Calculated properties

ZrO2 [Pca21], B on O's site, on the 4a site with 4 Zr + 3 O neighbours at a mean 2.35 Å | r²SCAN | shortest B–O separation, defect charge +1 1.50 Å | B off-site displacement, q = +1 1.10 Å | shortest B–Zr separation, defect charge -3 2.12 Å | B off-site displacement, q = -3 0.10 Å